compound & space group & system & method & remark & result \\
\hline
TiSnSe4 & P2/c & two-dimensional crystal, 2 layers & DFT-LDA & - & cleavage energy E_cl 0.2 J/m2 \\
AuAg2In & P-3m1 & (10-10) surface, 13.1 Å film & GGA-PBEsol & - & surface energy 0.5 J/m2 \\
MnFe2Pd4Ni5 & P4/mmm & Cu-on-Mn substitution (Cu_Mn), 1 in 4 & GGA-PBEsol & - & near-Fermi-level density of states (DOS, window half-width ≈ 0.4 eV) 0.922 states/eV per atom; spin polarisation of the electronic states near the Fermi level -40.01 %; total magnetic moment per cell 51.88 Bohr magnetons; maximum local spin moment 3.240 Bohr magnetons \\
ZrAgAl & P31m & neutral Zr on the Al site (Zr_Al), 27-atom cell, from the pure elements & r²SCAN & - & energy of formation 2.2 eV \\
Ti6Al2PN & C2/m & - & r²SCAN & - & average bond length from N to its 6 closest atoms 2.099 angstrom; average bond length from P to its 6 closest atoms 2.348 angstrom \\
Tl3SeF & P2_1/m & - & r²SCAN & - & ΔE_f -1.0 eV atom⁻¹ \\
WC-type ZrSe & - & neutral Se on the Zr site (Se_Zr), 54-atom cell & r²SCAN & - & mean outward relaxation of the nearest neighbours around the defect 0.166 angstrom; maximum host-atom displacement 0.477 angstrom \\
MnTeMoO6 & - & two-dimensional crystal & GGA-PBEsol & - & maximum local spin moment 4.194 Bohr magnetons \\
Ir2CoPt & R3m & - & r²SCAN & - & near-Fermi-level density of states (DOS, window half-width ≈ 0.2 eV) 1.104 states/eV per atom; ⟨v_F⟩ 4.090 10⁵ m/s; spin polarisation of the electronic states near the Fermi level -14.98 %; maximum local spin moment 2.040 Bohr magnetons \\
LaCuNiGe2 & Cmme & Si substituting for Ge (5-fold site), 1 in 12 & r²SCAN & - & unit-cell parameter a 5.956 angstrom; unit cell dimension b 5.969 angstrom; cell length c 9.813 angstrom; ⟨d_NN⟩ (dopant site, 5-fold coordination) 2.408 angstrom; relative change in volume per atom -0.439 % \\
MnV2S6 & C2/m & two-dimensional crystal, 1 layer & DFT-LDA & doubtful & work function Φ 5.7 eV \\
InAl2P2As & - & (100)-cut slab, about 8 Å thick (on the ordered crystal's own axes), with N for the outermost As & HSE & - & calculated E_gap 1.1 eV \\